First-principles data

dielectric-dependent range-separated hybrid r2SCAN run on W on Hf's site beside a vacancy of S in free-standing monolayer 1T-HfS2 (remark: a further charge may be stable) finished: most stable charge with Fermi level in mid gap = 1 e, highest stable charge = 2 e, lowest stable charge = -1 e